Computed values

According to PET-MAD-S 1.6 (machine-learned potential), Br1 Ca4 Cl1 F6 in Pm has an average volume per atom of 17 A^3/atom. According to DFT (PBE), Cu2 Ni1 in C2/m has a formation energy of 0.0 eV atom⁻¹. According to PBEsol+D3(BJ), Al2 As4 Ga1 In2 P1 in Cm has an electron band mass of 0.04 m₀. According to r2SCAN meta-GGA, the (010) facet of orthorhombic cesium lead bromide (9.1 Å slab) (remark: doubtful: it includes the strain energy of another functional's geometry) has a surface energy γ of 0.2 J m⁻². According to DFT (PBEsol), the (11-20) surface of In2CS in R3m (7.6 Å film) has an ionization potential (IP) of 5.0 eV. According to DFT (PBEsol), WC in Fm-3m has a cell length a of 4.347 angstrom, a calculated density of 15.84 g/cm³, an average nearest-neighbour interatomic distance of 2.173 angstrom and a mean W–neighbor distance (6 nearest neighbors) of 2.173 angstrom. Experiment gives it a = 4.252 Å (β, B1 (rock-salt), single-phase cubic). Experiment gives WC (P-6m2) a density of 15.63 g/cm³ (given as specific gravity). At the DFT-LDA level, a neutral Ru-on-Lu antisite in LuRu2Si2 in I4/mmm (25-atom cell) shows a DOS near EF (about ±0.4 eV) of 0.527 states/eV per atom. At the DFT (PBEsol) level, the (0001) surface of Sr3AlN3 in P63/m (8.0 Å film) shows an ionization potential (IP) of 3.4 eV.